DFT results

monoclinic Y₆GeTe₃Se₂ (#12) by GGA-PBEsol => mean density of states in a window of roughly ±0.4 eV centred on EF 0.402 states/eV per atom, isotropic shear modulus μ (Hill approximation) 41.06 GPa, E_Hill 103.6 GPa, ν_VRH 0.261, polycrystalline longitudinal sound velocity 4.551 km/s, transverse sound velocity vt of the polycrystalline aggregate 2.587 km/s
monoclinic Ni₂CuAuSe₈ (#12), fixed Ni₂CuAuTe₈ cell by r2SCAN+rVV10 => mean density of states in a window of roughly ±0.4 eV centred on EF 0.490 states/eV per atom